{"compound": "Ti₃Au₃Zn₃AlGa₂", "space_group": "P1̄", "method": "PBEsol", "volume [Å³/atom]": 15}